V3SnO8 (P2), neutral O vacancy (site 3 of 4), 24-atom cell by PBEsol → density of states within about 0.4 eV of the Fermi level 0.460 states/eV per atom, spin polarisation near the Fermi level 88.80 %, net spin moment of the cell 8 μB, largest spin moment on one atom 1.418 μB
Hf₃Zr₃C₄N₂ (P3̄m1, no. 164), sulfur dopant on a nitrogen site, 1-in-6 replacement by r2SCAN → density of states within about 0.4 eV of the Fermi level 0.181 states/eV per atom
Heusler Ni₂CuSb, neutral copper vacancy, simulation box of 32 atoms by HSE12s → density of states within about 0.4 eV of the Fermi level 0.332 states/eV per atom
MgTiGa2 (P4/mmm), Sn substituting for Mg, 1 in 8 by optB88-vdW → density of states within about 0.4 eV of the Fermi level 0.452 states/eV per atom
Y₅AgIn₄ (P4/mmm, no. 123), cadmium dopant on an indium site (14-fold site), 1-in-16 replacement by vdW-DF3-opt2 → density of states within about 0.4 eV of the Fermi level 0.756 states/eV per atom
EuFe4Al8 (I4/mmm), neutral Fe vacancy, 26-atom cell by PBEsol → density of states within about 0.4 eV of the Fermi level 1.063 states/eV per atom, spin polarisation near the Fermi level 25.75 %, net spin moment of the cell 21.84 μB, largest spin moment on one atom 6.554 μB
YAu₈Al₂ (C2/m, no. 12), zirconium dopant on an yttrium site, 1-in-4 replacement by r2SCAN+SOC → density of states within about 0.4 eV of the Fermi level 0.284 states/eV per atom
Zr₂In₉ (P3̄m1, no. 164), niobium dopant on a zirconium site, 1-in-6 replacement by r2SCAN-L → density of states within about 0.4 eV of the Fermi level 0.436 states/eV per atom
NbPt (P4/mmm), neutral O interstitial, 32-atom cell by PBEsol → density of states within about 0.4 eV of the Fermi level 0.622 states/eV per atom
Zr₁₀Si₇ (P3̄1m, no. 162), arsenic dopant on a silicon site (6-fold site), 1-in-21 replacement by PBEsol → density of states within about 0.4 eV of the Fermi level 0.584 states/eV per atom
Ta₃Ir₅ (Cmmm, no. 65), neutral tantalum vacancy (next to 8 Ir and 4 Ta), simulation box of 32 atoms by HISS → density of states within about 0.4 eV of the Fermi level 0.387 states/eV per atom
Yb₅Ag₃ (Fmmm, no. 69) by PBEsol (remark: doubtful: the average over energy may be far from the value at the Fermi level itself, and can even change the other way) → density of states within about 0.4 eV of the Fermi level 6.795 states/eV per atom
V5Tl (Cmmm) by r2SCAN-L → density of states within about 0.4 eV of the Fermi level 0.912 states/eV per atom
Ti₅Pt₄Pd (P4/mmm, no. 123), neutral palladium on the platinum site (site 1 of 2), simulation box of 40 atoms by r2SCAN → density of states within about 0.4 eV of the Fermi level 0.993 states/eV per atom
CoPtNi2 (I4/mmm), Fe substituting for Co, 1 in 8 by MS0 → density of states within about 0.4 eV of the Fermi level 0.725 states/eV per atom, spin polarisation near the Fermi level -56.47 %, net spin moment of the cell 33.77 μB, largest spin moment on one atom 3.169 μB
ZrNiAl (P-62m) by r2SCAN → density of states within about 0.4 eV of the Fermi level 0.502 states/eV per atom
Ta₇NbC₈ (R3̄m, no. 166) by r2SCAN+SOC → density of states within about 0.4 eV of the Fermi level 0.305 states/eV per atom
Zr₂TiGa₂ (C2/m, no. 12), hafnium dopant on a titanium site, 1-in-7 replacement by r2SCAN+SOC → density of states within about 0.4 eV of the Fermi level 0.856 states/eV per atom
rock-salt InP, hafnium dopant on an indium site, 12.5% Hf doping by r2SCAN → density of states within about 0.4 eV of the Fermi level 0.329 states/eV per atom
HfZr₆In (P6̄m2, no. 187), tantalum dopant on a zirconium site (site 1 of 2), 8.33% Ta doping by PBEsol → density of states within about 0.4 eV of the Fermi level 1.010 states/eV per atom
Sc5Se4 (I4/m), Te substituting for Se, 1 in 12 by rev-vdW-DF2 → density of states within about 0.4 eV of the Fermi level 0.864 states/eV per atom
RhNiAl₂ (P4/mmm, no. 123), neutral aluminum on the nickel site (next to 8 Al, 1 Ni and 5 Rh), simulation box of 24 atoms by vdW-DF3-opt1 (remark: doubtful: the average over energy may be far from the value at the Fermi level itself, and can even change the other way) → density of states within about 0.4 eV of the Fermi level 0.463 states/eV per atom
Pt₄SSe₄Te₃ (Pm, no. 6), neutral platinum on the selenium site (site 1 of 4), simulation box of 24 atoms by MVS → density of states within about 0.4 eV of the Fermi level 0.230 states/eV per atom
In3Ga3Se8 (R-3m) by HSE06 → density of states within about 0.4 eV of the Fermi level 0.245 states/eV per atom